Computed values

## hexagonal indium mononitride, +2% (0001) biaxial strain
PBE+D3 results
energy relative to the unstrained cell: 8.405 meV/atom
mean in-plane stress, positive in tension: 4.136 GPa

## tetragonal Fe6Ga2C (No. 123), -1.2% (100) biaxial strain
GGA-PBEsol results
remark: doubtful
energy relative to the unstrained cell: 4.282 meV/atom